compound, symmetry, method, remark, energy of mixing from Pt8Au and Cu8Au in the Immm structure [meV/atom]
Cu₄Pt₄Au, "Imm2, #44", BEEF-vdW, doubtful: it includes the strain energy of another functional's geometry, -100.2